Crystal, Space group, Functional, "Near-Fermi-level density of states (DOS, window half-width ≈ 0.2 eV) [states/eV per atom]"
Ta2Ni3, P4/nmm, rSCAN, 0.444